DFT results

Q: What does r²SCAN give for wurtzite BP?
A: The calculated band gap E_g is 1.19 eV.
Experiment gives BP (adamantine, F-43m) a band gap of 2.0 eV (300 K).

Q: What does PBEsol give for Bi2 O3 (R3̄c, rhombohedral)?
A: The lowest zone-centre optic mode frequency (negative when imaginary) is 78.53 cm⁻¹, the average electronic part of the relative permittivity is 7.258, the orientationally averaged refractive index in the long-wavelength limit is 2.694 and the n_e − n_o is -0.044.
When Bi2 O3 (P21/c) is measured, the refractive index is 2.45 (at 589 nm).

Task: estimate the r²SCAN result for Al1 Cd1 Cu1 S3 (Cm, monoclinic) (under biaxial strain of -2% in the (001) plane).
Answer: cell volume per atom 20.1 Å³ per atom

Q: What does rMS-RPBEl give for CsTlTaSI5 (Imm2) (remark: doubtful: it relaxed to a cell whose proportions differ from the given one's by over 8%)?
A: The formation energy from the elements is -0.79 eV/atom.

Q: What does optB88-vdW give for Zr2Rh2BiSb (P-4m2)?
A: The alloy formation enthalpy from the F4̄3m parent compounds ZrRhSb and ZrRhBi is 2.321 meV per atom.

Q: What does HSE06 give for Ga1 N2 Sc1 (Cm, monoclinic)?
A: The calculated min. direct gap is 3.007 eV.

Q: What does HSE06 give for Ge7 Sn3 (Imm2, orthorhombic)?
A: The cell volume per atom is 26.4 Å³ per atom.

Q: What does r²SCAN give for As1 Hg1 I3 Zn2 (Pm, monoclinic)?
A: The average bond length from Zn to its 4 closest atoms is 2.639 Å.

Q: What does PBEsol give for ZnBe4SSe4 (I-4m2)?
A: The formation energy from the elements is -0.81 eV/atom.

Task: estimate the CAM-B3LYP result for Li2CdThTe4 (P2/m).
Answer: calculated band gap E_g 3.88 eV

Q: What does r²SCAN give for Mg1 Na2 Se4 Si1 (I4̄2m, tetragonal)?
A: The lowest zone-centre optic mode frequency (negative when imaginary) is 65.71 cm⁻¹.

Task: estimate the optB88-vdW result for Cd1 Cu2 Mg2 (I4/mmm, tetragonal) (remark: doubtful).
Answer: density of states N(E) averaged over approximately E_F ± 0.2 eV 0.330 states/eV per atom

Task: estimate the SevenNet-l3i5 (machine-learned potential) result for As1 I6 K2 Tl1 (R3, rhombohedral).
Answer: elastic stiffness coefficient c44 2.18 GPa, ν_H 0.364, polycrystalline P-wave velocity 1.332 km s⁻¹, isotropic aggregate V_S 0.615 km s⁻¹ and θ_D^el 56.56 K

Task: estimate the HSE06 result for Al5 As5 In1 P1 (Pmm2, orthorhombic) (under 8 GPa).
Answer: calculated band gap E_g 1.81 eV

Q: What does HSE06 give for Zn4SeTe3 (R3m)?
A: The calculated band gap E_g is 1.57 eV.

Q: What does PBEsol give for Ca1 Sn1 Te2 (P4/mmm, tetragonal)?
A: The calculated band gap E_g is 0.16 eV.